formula & space group & system & measured & theory & result \\
\hline
NaBC & P-6m2 & - & - & mBEEF & hole mass (harmonic mean over directions) 0.387 m_e \\
LaYGaGe & C2 & - & - & r2SCAN meta-GGA & volume 25.5 Å³/atom \\
trigonal Ca2CdTe3 & P-3m1, trigonal & - & - & r2SCAN meta-GGA & mean electron effective mass 0.38 m_e \\
ferroelectric lithium tantalate & - & under uniaxial strain of -1.5% in the [0001] direction & unstrained LiTaO3 (R3c): smallest direct gap 4.9 eV (298 K) & HSE06 hybrid DFT & calculated smallest direct gap 4.954 eV \\